First-principles data

BaRh2Si2 in P21/c; r²SCAN; calculated electronic band gap: 0.00 eV
orthorhombic CaNiMnO(PO4)2 in #62; HSE; calculated electronic band gap: 2.14 eV